DFT results

crystal	space group	case	theory	result
LiCa2NSe	P4/mmm	-	PET-MAD-S 1.6+D3(BJ) (machine-learned potential)	C44 47.32 GPa; ν (Hill average) 0.171; longitudinal sound speed in the polycrystalline material 6.411 km s⁻¹; polycrystalline transverse sound velocity 4.040 km s⁻¹; Debye temperature (elastic) 504.6 K
Zr4Ti3VAs4	C2/m	-	PET-MAD-S 1.6 (machine-learned potential)	VRH shear modulus G 59.27 GPa; polycrystalline Young's modulus (Hill) 153.1 GPa; maximum phonon frequency at Γ (simulation cell) 332.8 cm⁻¹; E_mix (ref. ZrTiAs and ZrVAs, both I4/mmm) -7.016 meV atom⁻¹; ν (Hill average) 0.292; longitudinal sound speed in the polycrystalline material 5.453 km s⁻¹
Mg2CdZn2O5	I-4m2	-	r2SCAN	hole effective mass (harmonic mean over directions) 1.079 m₀
Ga2SSe2	Imm2	+2% biaxial strain in the (001) plane	r2SCAN	mean atomic volume 24.8 A^3/atom